Calculated properties

NaGaO2 [R-3m] | WC | median optical transition energy 7.157 eV
KNaSn2Br6 [R3] | HSE06+BSE | refractive index at 589 nm including excitonic effects 2.529